First-principles data

a-SiO₂ with an OH site density of 4.1 sites/nm², reaction [CH3O3S]* + Ru(EtCp)2 → EtCp* + [CH3O3S]Ru(EtCp) (Ru(EtCp)2 = bis(ethylcyclopentadienyl)ruthenium) at a full inhibitor layer of methanesulfonic acid (bound by MeSO3H + OH* → CH3SO3* + H2O; 3.4 per nm²), less one molecule per cell,, surface cell area 1.45 nm² / optB88-vdW//r2SCAN+rVV10 (remark: not checked against measurements; from a constrained structure, not a true saddle; one patch of a glass that a learned potential made; the constraint may raise the top; the slab has a lower form) / transition-state energy (relative to the separated reactants) 2.47 eV / activation barrier (from the adsorbed state) 3.62 eV